DFT results

At the PBEsol level, In₃AlP₃Sb (Pmm2) (under biaxial strain of +1% in the (100) plane) shows a volume of 26.5 Å³/atom.
At the MACE-MPA-0 (machine-learned potential) level, rock salt ZrN (ε_biax = -2.4% in the (111) plane, all other strains zero) shows a lowest optical phonon frequency at Γ (imaginary shown as negative) of 456.6 cm^-1.